HfZrMoS6 (P312) was studied in rev-vdW-DF2 (remark: doubtful: the cell and its end members may not have kept one structure), where its enthalpy of mixing ΔH_mix from the P-31m end members HfZr2S6 and HfMo2S6 equals 57.07 meV per atom. tetragonal Hf5AlPb2(101) surface (I4/mcm, #140) (4.9 Å film) was studied in HSE, where its computed band-gap energy equals 0.0 eV. The (11-20) surface of LaIrSbO6 (P312) (10.6 Å film) was studied in GGA-PBEsol, where its electron work function equals 5.4 eV. Within HSE, trigonal ordered In0.75Ga0.25As(11-20) surface (P3m1, #156) (10.5 Å film) (remark: doubtful: the run may have ended in a false, metastable or unconverged electronic or spin state) is found to have an ionisation energy of 5.3 eV. Within SCAN+rVV10, monoclinic K2HgCl4(001) surface (C2/m, #12) (20.6 Å film) (remark: doubtful: it includes the strain energy of another functional's geometry) is found to have a surface energy γ of 0.2 J/m^2. tetragonal AgCuAlInTe4 (I-4, #82) was studied in rSCAN (remark: doubtful: it includes the strain energy of another functional's geometry), where its formation energy from the elements equals -0.4 eV per atom. A freestanding sheet of NbTe3 was studied in GGA-PBEsol, where its electron work function equals 4.8 eV. Within MS0, tetragonal Rb3Tl2AgO2S (P-4m2, #115) is found to have an atomic volume of 31 A^3/atom. Tin incorporated on the aluminum sublattice in tetragonal Zn2AlTe4 (P-42m, #111) (1 in 4) was studied in HSE, where its density of electronic states g(E) within roughly 0.4 eV on either side of the Fermi level equals 0.482 states/eV per atom. Ca substituting for Pt (site 2 of 2) in D024 TiPt3 (P63/mmc) (1 in 24) was studied in LDA, where its density of electronic states g(E) within roughly 0.4 eV on either side of the Fermi level equals 0.589 states/eV per atom. A (110) film of Ir2Co2NiAl5 (about 8 Å thick ({101} on the underlying tetragonal axes), with Ag for the outermost Al) was studied in GGA-PBEsol, where its net magnetic moment μ equals 0.1 Bohr magnetons per atom. A neutral Ge vacancy (site 1 of 5) in Ge5Si7C4 (P1) (32-atom cell, from the pure elements) was studied in r²SCAN (remark: doubtful: a label or description may not fit the structure that was computed), where its formation energy equals 0.6 eV. Within HSE, tetragonal Sc3PdGa2 (P4/mmm, #123) is found to have a density of electronic states g(E) within roughly 0.4 eV on either side of the Fermi level of 0.364 states/eV per atom. rhombohedral YNi2CuGa4(10-10) surface (R-3m, #166) (5.8 Å film) was studied in HSE, where its computed band-gap energy equals 0.0 eV. The (010) surface of MnRhP (Pnma) (7.2 Å film) was studied in HSE, where its computed band-gap energy equals 0.0 eV. Within GGA-PBEsol, a neutral magnesium monovacancy in tetragonal MgSc2Ru4Al (P4/mmm, #123) (32-atom cell) is found to have a density of electronic states g(E) within roughly 0.4 eV on either side of the Fermi level of 1.033 states/eV per atom. Niobium incorporated on the vanadium sublattice in orthorhombic VAl4O7 (Cmcm, #63) (1 in 4) was studied in HSE (remark: doubtful), where its substitution energy equals 2.8 eV. Within HSE, a neutral copper-on-calcium antisite defect (15-fold site) in triclinic Ca3Cu8Ga3 (P-1, #2) (28-atom cell, from the pure elements) (remark: doubtful: it includes the strain energy of another functional's geometry) is found to have a formation energy of 1.2 eV. W2Pt6CuAg3 (I4mm) was studied in OFR2, where its density of electronic states g(E) within roughly 0.4 eV on either side of the Fermi level equals 0.628 states/eV per atom. Ti2ZnN MAX phase was studied in GGA-PBEsol, where its density of electronic states g(E) within roughly 0.4 eV on either side of the Fermi level equals 0.546 states/eV per atom. Within r²SCAN, a neutral arsenic monovacancy (site 2 of 4) in trigonal In5GaP2As4 (P3m1, #156) (48-atom cell) (remark: doubtful) is found to have a total spin magnetic moment of the cell of 0.333 μ_B and a largest atomic spin magnetic moment of 0.030 μ_B. Within r²SCAN, PtPd6Ag (Fm-3m) is found to have a density of electronic states g(E) within roughly 0.4 eV on either side of the Fermi level of 1.259 states/eV per atom. tetragonal ordered Cd0.5Zn0.5S (P-4m2, #115) was studied in GGA-PBEsol, where its formation energy from the elements equals -0.7 eV per atom. Within r²SCAN, tetragonal HfRhNiZn(100) surface (I-4m2, #119) (4.0 Å film) is found to have an electron work function of 4.2 eV.